DFT results

According to r²SCAN+rVV10, initially bare Nb(110), after adsorbing 4.3 Br per nm² (0.92 nm² cell) (remark: from a provisional projection) has a mean ICOHP of the intact back bonds to Nb before the modification (surface Nb bonded to 1 Br of the added atoms) of -2.13 eV and a mean ICOHP of the intact back bonds to Nb after the modification (surface Nb bonded to 1 Br of the added atoms) of -2.06 eV.